DFT results

r2SCAN+rVV10 gives MgFe2O3 (C2/m) (at 3 GPa) (remark: not the ground state) a calculated band gap of 0.44 eV.
DFT (PBEsol) gives InGa2N2As (Imm2) (+1.5% biaxial strain in the (001) plane) a calculated band gap of 0.00 eV.
r2SCAN meta-GGA gives CsK4H5 (C2/m) (-1.5% biaxial strain in the (001) plane, other dimensions held) a calculated band gap of 3.26 eV.
HISS predicts that trigonal Hf2FePd9 (P-3m1, no. 164) (remark: not the ground state) has a calculated band gap of 0.00 eV.
HSE06 hybrid DFT predicts that monoclinic Mg2Cd2Te3S (Pm, no. 6) has a calculated band gap of 2.25 eV.
HSE06 hybrid DFT gives WZr4TiN6 (P4mm) (on the lattice of HfZr4TiN6) a calculated band gap of 0.00 eV.
HSE06 hybrid DFT gives orthorhombic Hf4CN3 (Amm2, no. 38) a calculated band gap of 0.00 eV.
OFR2 gives orthorhombic Cd3ZnSeTe3 (Pmm2, no. 25) a calculated band gap of 0.89 eV.
r2SCANh gives tetragonal Cu2GaBSe4 (I-4, no. 82) a calculated band gap of 1.97 eV.
DFT-LDA predicts that orthorhombic Be2SbN3 (Cmc21, no. 36) has a calculated band gap of 1.95 eV.
evGW@r2SCAN predicts that trigonal Rb2YScS4 (P-3m1, no. 164) has a calculated band gap of 4.44 eV.
DFT-LDA gives cubic Sc3NiAl4 (Im-3m, no. 229) a calculated band gap of 0.00 eV.
DD-r2SCANH gives orthorhombic Cu2SiSe3 (Cmc21, no. 36) a calculated band gap of 1.59 eV.
HSE06 hybrid DFT predicts that trigonal Ta3VW2C3 (P3m1, no. 156) has a calculated band gap of 0.00 eV.
r2SCAN meta-GGA predicts that trigonal Li2BaSe2 (P-3m1, no. 164) (on the lattice of Li2SrSe2) has a calculated band gap of 2.88 eV.
LAK predicts that Ga5PBi3Sb (Imm2) has a calculated band gap of 0.00 eV.